{"compound": "LiCa2IO6", "space_group": "R-3", "method": "r²SCAN", "distance to the next valence band [eV]": 0.08}
{"compound": "PtSeS", "space_group": "P21/m", "method": "r²SCAN+rVV10", "hole mass (along a) [m_e]": 0.46, "hole mass (along c) [m_e]": 1.3, "hole mass (along b) [m_e]": 1.4}
{"compound": "ordered Hg0.5Zn0.5Se0.5S0.5", "space_group": "R3m, no. 160", "method": "HSE06", "calculated least direct gap [eV]": 1.23, "calculated band gap with spin-orbit coupling [eV]": 1.18, "calculated least direct gap with spin-orbit coupling [eV]": 1.18}
{"compound": "Nd2MgNi2", "space_group": "P4/mbm", "method": "r²SCAN", "reflectance (450 nm) [%]": 62, "reflectance (550 nm) [%]": 61, "reflectance (633 nm) [%]": 61, "reflectance (650 nm) [%]": 60}
{"compound": "Ba4YSn3O12", "space_group": "Im-3m, no. 229", "method": "r²SCAN", "interband ε2 (3 eV)": 0.08, "interband ε2 (5 eV)": 0.83}
{"compound": "C12H12BiBr3N2", "space_group": "P-1, no. 2", "method": "r²SCAN+rVV10 shifted to the HSE06 gap", "refractive index at long wavelengths": 1.90, "electronic permittivity": 3.62, "refractive index at 589 nm": 1.97, "birefringence at long wavelengths": 0.206, "birefringence at 589 nm": 0.225, "Abbe number": 19}
{"compound": "Sr2ScIrO6", "space_group": "C2/m", "method": "r²SCAN", "field gradient Vzz (Sr) [×10²¹ V/m²]": -2.26, "field gradient's asymmetry (Sr)": 0.51, "quadrupole coupling size (Sr) [MHz]": 16.7, "highest NQR line (Sr) [MHz]": 2.72, "field gradient Vzz (Sc) [×10²¹ V/m²]": 0.34, "field gradient's asymmetry (Sc)": 0.58}
{"compound": "Mn4Ir2GaSi", "space_group": "P-4m2, no. 115", "method": "r²SCAN", "interband ε2 (3 eV)": 20, "interband ε2 (5 eV)": 10}
{"compound": "KCaPmBr6", "space_group": "P-31c", "method": "HSE06", "remark": "4f levels left out", "calculated band gap [eV]": 5.48}
{"compound": "Zr2Pd4In3", "space_group": "P-3m1, no. 164", "method": "r²SCAN", "remark": "metallic, and in good metals electrons carry most of the heat", "bulk over shear modulus": 4.91, "longitudinal sound speed [km/s]": 4.16, "transverse sound speed [km/s]": 1.66, "mean sound speed [km/s]": 1.89, "Debye temperature [K]": 212, "minimum lattice thermal conductivity [W/(m K)]": 0.60}
{"compound": "C13H16O3", "space_group": "P21", "method": "r²SCAN+rVV10 shifted to the HSE06 gap", "refractive index at long wavelengths": 1.68, "electronic permittivity": 2.81, "refractive index at 589 nm": 1.70, "birefringence at long wavelengths": 0.110, "birefringence at 589 nm": 0.124, "Abbe number": 35}
{"compound": "C16H12Br2CuN2O2", "space_group": "P-1, no. 2", "method": "r²SCAN+rVV10 shifted to the HSE06 gap", "onset of direct absorption at 1 per μm [eV]": 3.22, "calculated onset above band gap [eV]": 0.44, "onset of direct absorption at 10 per μm [eV]": 3.59, "direct absorption at 589 nm [per μm]": 0.00, "efficiency of an ideal solar cell 0.5 μm thick by direct absorption [%]": 3.3}
{"compound": "HfCo4Sn6", "space_group": "I-42m, no. 121", "method": "r²SCAN", "plasma frequency [eV]": 2.78, "rms Fermi velocity [×10⁵ m/s]": 3.48, "resistivity times mean free path [×10⁻¹⁶ Ω m²]": 23.0, "lowest plasma frequency [eV]": 2.69, "highest plasma frequency [eV]": 2.96, "resistivity times mean free path along best axis [×10⁻¹⁶ Ω m²]": 20.1}
{"compound": "Pb3ZrTi2O9", "space_group": "Cm, no. 8", "method": "HSE06", "calculated least direct gap [eV]": 4.00, "calculated band gap with spin-orbit coupling [eV]": 3.29, "calculated least direct gap with spin-orbit coupling [eV]": 3.71}
{"compound": "BaCuNpSe3", "space_group": "P21/m", "method": "r²SCAN+rVV10", "mean Bader basin volume (Ba) [Å³]": 26.9, "mean Bader basin volume (Cu) [Å³]": 14.8, "mean Bader basin volume (Np) [Å³]": 21.3, "mean Bader basin volume (Se) [Å³]": 32.1}
{"compound": "Mg4Au3Ga", "space_group": "P4/mmm, no. 123", "method": "r²SCAN", "states at Fermi level with spin-orbit coupling [per eV per atom]": 0.29}